Simulation summary

## fluorinated α-Al2O3 (0001) surface with an F coverage of 10.2 nm⁻², top Al atom (originally bonded to 3 F and 3 O) carrying 2 C2H5 (the surface has 2 F fewer), on a reconstructed surface, cell area 1.37 nm²
r2SCAN+rVV10 results
remark: a state may be metastable; the surface has many rebuilt forms, and lower ones may exist
Δz of the Al atom (positive outward): 0.81 Å